Relaxed structures from a DFT study of Al on Si's site next to interstitial Li in SiO2 (P3221)

They can include metastable forms, forms that only their symmetry keeps from distorting, and reference structures, such as a clean host or a free molecule. Many lattices were held, and may come from another functional. Learned potentials proposed many of the starting structures, and made any amorphous part.

A supercell with the defect (1 Al, 1 Li, 96 O and 47 Si atoms, charge +1, net moment 1 μB), relaxed in HSE06:
145
Lattice="-12.2981 4.2602 0 -2.4596 -12.7805 0 7.3788 4.2602 10.8321" pbc="T T T"
Si -13.459 -6.339 0.048
Si -8.503 -6.316 0.002
Si -1.144 -1.974 0.017
Si -8.53 2.235 0.018
Si -3.62 -6.1 0.093
O -4.6 -10.287 0.617
O -11.972 -6.111 0.631
O -2.128 -5.983 0.623
O -9.516 -1.777 0.617
O -4.616 -1.758 0.643
O -7.054 -6.056 0.652
O -11.993 2.538 0.668
O -7.072 2.459 0.658
O -11.999 -2.5 1.12
O -7.071 -2.517 1.15
O -2.164 -11.043 1.221
O -9.507 -6.809 1.155
O -4.6 -6.7 1.202
O -2.156 -2.486 1.168
O -9.546 1.749 1.173
O -4.601 1.742 1.151
Si -3.636 -10.779 1.818
Si -10.965 -6.585 1.8
Si -1.135 -6.513 1.804
Si -8.521 -2.268 1.799
Si -3.614 -2.252 1.807
Si -10.996 2.011 1.821
Si -6.052 1.982 1.811
Si -6.09 -6.513 1.852
O -1.69 -7.896 2.397
O -9.063 -3.642 2.434
O -4.136 -3.648 2.428
O 0.759 -3.629 2.449
O -11.479 -7.957 2.456
O -6.551 -7.905 2.488
O -6.562 0.614 2.491
O -1.728 0.641 2.466
O -10.907 -5.445 2.932
O -8.457 -1.137 2.941
O -3.57 -9.635 2.953
O -6.004 -5.38 2.984
O -1.086 -5.399 2.957
O -3.557 -1.156 2.988
O 1.371 -1.146 2.993
O -5.977 3.121 2.952
Si -7.519 -8.53 3.628
Si -2.611 -8.506 3.581
Si -10.006 -4.282 3.58
Si -0.151 -4.261 3.62
Si -5.056 -4.237 3.619
Si -7.536 -0.003 3.62
Si -2.632 -0.007 3.631
Si -9.981 4.253 3.62
O -3.526 -7.343 4.21
O -11.007 -3.17 4.176
O -8.491 1.135 4.244
O 1.402 1.164 4.234
O -8.454 -7.382 4.255
O -5.988 -3.098 4.261
O -1.088 -3.144 4.302
O -3.577 1.106 4.309
O -1.668 -9.12 4.733
O -9.071 -4.884 4.749
O 0.79 -4.914 4.75
O -4.114 -4.854 4.77
O -6.644 -0.627 4.813
O -1.664 -0.624 4.765
O -9.07 3.637 4.798
O -4.14 3.624 4.795
Si -8.539 -6.253 5.408
Si 1.279 -6.325 5.354
Si -3.599 -6.249 5.393
Si -6.111 -2.008 5.443
Si -1.149 -1.994 5.43
Si -8.55 2.246 5.408
Si -3.621 2.248 5.444
Si 1.329 2.29 5.385
O -9.53 -1.906 5.925
O -7.082 -6.001 6.045
O -7.082 2.475 6.028
O 2.777 2.544 6.038
O -2.152 -6.018 6.053
O 0.304 -1.753 6.08
O -4.663 -1.739 6.111
O -2.156 2.478 6.068
O -4.618 -6.766 6.528
O 0.296 -6.797 6.543
O -7.097 -2.535 6.603
O 2.774 -2.505 6.601
O -2.166 -2.44 6.61
O -4.616 1.785 6.635
O 0.328 1.793 6.552
O -7.08 6.025 6.571
Si -6.061 -6.507 7.186
Si -1.148 -6.538 7.203
Si -8.607 -2.363 7.169
Si 1.31 -2.268 7.23
Si -3.626 -2.233 7.235
Si -1.117 2.021 7.207
Si 3.757 2.004 7.2
Si -6.095 2.064 7.221
O -9.104 -3.773 7.781
O 3.203 0.607 7.793
O -4.117 4.9 7.844
O -1.683 -7.908 7.856
O 0.799 -3.653 7.86
O -4.115 -3.581 7.942
O -1.593 0.624 7.873
O -6.557 0.732 8.005
O 3.618 -5.519 8.318
O -5.96 -5.401 8.35
O -6.049 3.223 8.34
O -1.06 -5.425 8.367
O 1.387 -1.166 8.415
O -3.572 -1.047 8.378
O -1.078 3.116 8.385
O 3.804 3.052 8.426
Si 2.295 -8.564 9.01
Si -0.126 -4.292 9.013
Al -7.658 -0.135 9.017
Si -2.496 -0.003 9.027
Si 2.294 0.031 8.984
Si -5.055 4.301 9.002
Si -0.146 4.263 9.028
Si -5.057 -4.281 9.054
Li -5.085 0.037 9.105
O 1.379 -7.402 9.646
O -6.042 -3.202 9.724
O -1.062 -3.149 9.66
O -3.532 1.078 9.686
O 1.37 1.152 9.659
O -5.963 5.422 9.699
O -1.093 5.385 9.681
O 3.657 -3.055 9.758
O -4.116 3.603 10.118
O -4.113 -4.901 10.201
O 0.809 -4.898 10.179
O -6.51 -0.691 10.182
O -1.623 -0.663 10.185
O 3.287 -0.536 10.154
O 0.788 3.646 10.191
O 5.705 3.65 10.186
Si 1.317 -6.291 10.812
Si -3.59 2.267 10.821
Si 1.31 2.268 10.83
